r²SCAN+rVV10 predicts that a single Ta atom adsorbed on Nb(100) has a shortest distance to an Nb atom at the most stable adsorption site of 2.61 Å, an adatom z coordinate at its ground-state site, with the clean surface's topmost atom at z = 0 of 1.56 Å, a Bader charge in the ground-state adsorption site of -0.41 e and an abs(m_s) of the adatom from Hirshfeld partitioning, lowest-energy adsorption site of 0.00 Bohr magnetons.